Task: estimate the PBE result for tetragonal Hf₂Zr₂NbN₅ (space group I4/mmm) (-1% biaxial strain in the (110) plane).
Answer: strain normal to the (110) plane 0.360 %

Task: estimate the PBE result for tetragonal sodium niobate (space group P4/mbm) (-1% biaxial strain in the (110) plane).
Answer: strain normal to the (110) plane 0.138 %

Task: estimate the PBE result for tetragonal Co₂PtPd (space group P4mm) (-3.6% biaxial strain in the (110) plane).
Answer: strain normal to the (110) plane 3.984 %

Task: estimate the PBE result for Ba2ZrTiO6 (space group P4/mmm) (-2% biaxial strain in the (110) plane).
Answer: strain normal to the (110) plane 1.276 %

Q: What does PBEsol give for Ba2LaAg3O6 (space group P4/mmm) (+4.5% biaxial strain in the (110) plane)?
A: The strain normal to the (110) plane is -3.533 %.

Q: What does PBE give for tetragonal TiVO₄ (space group I-4m2) (-3% biaxial strain in the (110) plane)?
A: The strain normal to the (110) plane is 3.144 %.

Task: estimate the PBE result for tetragonal BaPbTi₂O₆ (space group P4/mmm) (-1% biaxial strain in the (110) plane).
Answer: strain normal to the (110) plane 0.658 %

Task: estimate the PBEsol result for tetragonal Fe₆PtCo (space group P4/mmm) (+3% biaxial strain in the (110) plane).
Answer: strain normal to the (110) plane -3.366 %